{"compound": "ligand exchange reaction [Cr(H2O)6]³⁺ + H3SiO4⁻ → [Cr(H3SiO4)(H2O)5]²⁺ + H2O in water", "system": "ligand, in any protonation state: silicate", "method": "ωB97M-V/SMD//B3LYP-D4 with no outer waters", "remark": "this method missed its lab check; the method's mean absolute error on like measurements is 8.1 log units", "log10 of the binding constant at 25 °C": 20.2, "standard Gibbs energy of reaction at 25 °C [kJ/mol]": -115.3}